DFT (r2SCAN) gives C on O's site next to Cl on O's site in alpha-Al2O3 (R-3c) (charge +1, atom: Al with 3 O at 1.74 to 1.80 Å, 1 C at 2.03 Å and 1 Cl at 2.16 Å, 2.0 Å from the defect) an Al Bader charge q (ground state) of 2.46 e and a Bader charge difference Δq of Al (defective minus pristine crystal) of -0.05 e.